Computed values

La$_6$CoTe$_2$ (#157), Ba$_{La}$ (13-fold site), 1 in 18 by r2SCAN (remark: doubtful: the cells may differ in a second way, such as a distortion that only some of them made, so their differences needn't come from the stated change) → substitution energy 0.36 eV
Tl3TiOF5 (P1), neutral Tl vacancy (site 3 of 3), 30-atom cell, from the pure elements by PBEsol → formation energy 2.33 eV
Ta$_3$WRu$_2$ (#123), neutral Ru$_{Ta}$ (14-fold site), 24-atom cell, from the pure elements by PBEsol → formation energy 1.25 eV
ZrMo$_2$B$_4$ (#12) by rev-vdW-DF2 → density of states within about 0.4 eV of the Fermi level 0.370 states/eV per atom
Hf$_2$ZrTiS$_8$ (#6) by TASK → hole mass (harmonic mean over directions) 0.386 m_e
CsRbLi$_2$Br$_4$ (#44) by LDA → electron effective mass 0.35 m_e
MnCu3Al6 (P3m1), Hg substituting for Al (site 3 of 6), 1 in 24 by LDA (remark: doubtful) → net spin moment of the cell 4.798 μB
Mg$_3$Y$_3$AgCuZn (#143), Al$_{Zn}$, 1 in 6 by r2SCAN+SOC → density of states within about 0.4 eV of the Fermi level 0.768 states/eV per atom